First-principles data

hydroxylated α-cristobalite SiO₂(101) with 4.9 single silanols per nm², reaction O-Mo(NMe2)3* → O-MoH(NMe2)2* + MeN=CH2 (β-hydride elimination; following O-H* + Mo(NMe2)4 → O-Mo(NMe2)3* + HNMe2; the grafted Mo is bonded to one O of the surface), 1.63 nm² supercell by r2SCAN+rVV10 => d(Mo–H) at the TS (bond formed) 1.71 angstrom, d(C–H) at the TS (bond cleaved) 1.58 angstrom, d(Mo–N) at the TS (bond cleaved) 1.93 angstrom, minimum possible magnitude of the imaginary frequency at the saddle point 764 cm-1
amorphous Si₃N₄ (4.3 NH₂/nm², 4.3 NH/nm²) after the reaction Mo(cht)(CO)₃ → Mo(cht)(CO)₂* + CO, reaction Mo(cht)(CO)2* + H2 → Mo(cht)(CO)2(H2) (which leaves the surface), surface cell area 1.16 nm² by r2SCAN+rVV10 (remark: one patch of a glass that a learned potential made; the slab has a lower form) => dTS(Mo–H) of the bond formed in the reaction 2.32 angstrom, dTS(Mo–N) of the bond cleaved in the reaction 2.89 angstrom, lower bound on the saddle-point imaginary frequency 175 cm-1, zero-point energy of the transition state less that of the separated reactants 0.08 eV
pristine Cu(111), reaction MoCp2H2 → MoH(C5H5)2* + H* (MoCp2H2 = bis(cyclopentadienyl)dihydridomolybdenum), surface cell area 0.88 nm² by r2SCAN+rVV10 => dTS(Mo–H) of the bond cleaved in the reaction 2.65 angstrom, lower bound on the saddle-point imaginary frequency 455 cm-1, zero-point energy of the transition state less that of the separated reactants -0.13 eV
hydroxylated monoclinic ZrO2(-111), with 4.5 bridging OH per nm², carrying the product of Mo(CO)6 → Mo(CO)5* + CO, reaction Mo(CO)5* + H2 → Mo(CO)5(H2) (which leaves the surface), surface cell area 1.33 nm² by r2SCAN+rVV10 => dTS(Mo–H) of the bond formed in the reaction 2.49 angstrom, dTS(Mo–O) of the bond cleaved in the reaction 2.97 angstrom, lower bound on the saddle-point imaginary frequency 207 cm-1, zero-point energy of the transition state less that of the separated reactants 0.08 eV
AlN(0001), with NH2 on three in four of the top Al atoms and NH3 on the rest, carrying the product of Mo(CO)6 → Mo(CO)5* + CO, reaction Mo(CO)5* + H2 → Mo(CO)4(H2)* + CO, surface cell area 1.00 nm² by r2SCAN+rVV10 (remark: the polar slab has an unscreened field; the saddle may be that of another motion) => dTS(Mo–H) of the bond formed in the reaction 3.05 angstrom, dTS(Mo–C) of the bond cleaved in the reaction 4.31 angstrom, lower bound on the saddle-point imaginary frequency 56 cm-1